CsCl-type HfRu by DFT (LDA) => density of states N(E) averaged over approximately EF ± 0.2 eV 0.236 states/eV per atom, average band velocity magnitude at EF 6.824 10⁵ m/s
Sr2Ti2Bi2OF2 in I4/mmm by DFT (r2SCAN) => density of states N(E) averaged over approximately EF ± 0.2 eV 0.414 states/eV per atom
rhodium silicide in P2₁/c, -1.2% [001] uniaxial strain by optB86b-vdW (remark: doubtful: the average over energy may be far from the value at the Fermi level itself, and can even change the other way) => density of states N(E) averaged over approximately EF ± 0.2 eV 0.089 states/eV per atom
N2 Nb1 V1 in P-6m2 by DFT-PBEsol (remark: doubtful) => density of states N(E) averaged over approximately EF ± 0.2 eV 0.151 states/eV per atom
CaSr3 in Pm-3m by DFT-PBEsol (remark: doubtful) => density of states N(E) averaged over approximately EF ± 0.2 eV 1.221 states/eV per atom, average band velocity magnitude at EF 2.522 10⁵ m/s
InGaPSb in P3m1, -2% biaxial strain in the (0001) plane by DFT-PBE => density of states N(E) averaged over approximately EF ± 0.2 eV 0.189 states/eV per atom, average band velocity magnitude at EF 3.418 10⁵ m/s, E_strain 6.906 meV/atom, average in-plane stress (tensile positive) -1.932 GPa
B1 lanthanum monosulfide by DFT-PBE => density of states N(E) averaged over approximately EF ± 0.2 eV 0.497 states/eV per atom, average band velocity magnitude at EF 8.194 10⁵ m/s, Hill-averaged shear modulus GH 36.68 GPa, Young's modulus (Voigt–Reuss–Hill average) 95.87 GPa, elastic constant C11 195.6 GPa, elastic constant C12 26.32 GPa
hcp Ta in P63/mmc by DFT-PBE => density of states N(E) averaged over approximately EF ± 0.2 eV 1.293 states/eV per atom, average band velocity magnitude at EF 4.886 10⁵ m/s
HfTe2 in P-3m1 by revTPSS => density of states N(E) averaged over approximately EF ± 0.2 eV 0.296 states/eV per atom
Nb4AlSiC2 in Pm, at 20 GPa by DFT-PBEsol => density of states N(E) averaged over approximately EF ± 0.2 eV 0.372 states/eV per atom
Ag1 Co1 In1 Sb1 in Pmn2₁ by PW91 => density of states N(E) averaged over approximately EF ± 0.2 eV 0.634 states/eV per atom
palladium silicide in P6₃/mmc, under 4.5 GPa by DFT (r2SCAN) => density of states N(E) averaged over approximately EF ± 0.2 eV 0.414 states/eV per atom